With r2SCAN+rVV10, we obtain for the etch step (*Si)2(*SiH)SiH + HCl(g) → (*Si)(*SiH)SiHCl + *SiH (HCl breaking the Si-Si back bond; biaxially strained by +2%) on (100) silicon with a 2×1 dimer reconstruction and every dimer atom singly H-terminated (1.23 nm² cell) (remark: not checked against measurements) an energy of adsorption before reaction (negative = favourable) of -0.20 eV and a ΔE (separated reactants → product) of -0.32 eV.